Simulation summary

We ran HSE06 ΔSCF on r²SCAN+rVV10 geometries on an N atom (in C8H25N4Sn; bonded to 2 C and Sn, and to Hf of the surface) of reacted Sn(NMe2)4 (turned into C8H25N4Sn (with H from the slab, on Hf and N)) on aminated (001)-oriented monoclinic HfO2 with surface densities of 3.8 nm⁻² for bridging NH2 and 3.8 nm⁻² for bridging OH (0.95 nm⁻² coverage) (remark: not checked against measurements; the surface is metastable, as it has a lower form; other products may be lower) and found that its ΔBE(N 1s) relative to N bound to 2 C and Sn in TDMASn vapor is -0.97 eV.

We ran r²SCAN+rVV10 on rescaled r²SCAN geometries on the Cl_i defect in zirconium boride (ZrB2) (P6/mmm, no. 191) (lowest-energy site, Cl coordinated by 2 B, Cl from HCl with H2 released) (remark: not checked against measurements) and found that its dissolution energy neglecting zero-point vibrations is 11.86 eV and its E_sol incl. r2SCAN ZPE is 11.91 eV.